vacant O site near the interface of orthorhombic-phase Hf0.5Zr0.5O2(100) on amorphous SiO2, distance to interface 2 = 4.6 Å, in a-SiO2, Si coordination number 2
functional: DFT-HSE06
remark: one site in one model; not converged with the cell's size; this method missed its lab check
transition level above valence band of orthorhombic Hf0.5Zr0.5O2 (+2/0): 2.17 eV
transition level below conduction band of orthorhombic Hf0.5Zr0.5O2 (+2/0): 3.40 eV
transition level above valence band of amorphous SiO2 (+2/0): 2.73 eV
transition level below conduction band of amorphous SiO2 (+2/0): 4.74 eV